DFT results

Q: What does HSE06 on r²SCAN geometries give for an O atom (bonded to 3 In and 1 Ga; 3.00 Å from the defect) at an O vacancy holding one H (charge +1; as H on metal; the missing O was bonded to 1 In, 1 Ga and 1 Zn; nearest metals Ga at 1.8 Å, Zn at 1.9 Å, In at 2.2 Å, Zn at 3.2 Å and Ga at 3.2 Å) in non-crystalline InGaZnO<sub>4</sub> formed by cooling at 270 kelvin per picosecond (remark: such values missed their lab check; a learned potential made the glass)?
A: The nuclear quadrupole coupling constant C_Q of ¹⁷O is -2.63 MHz.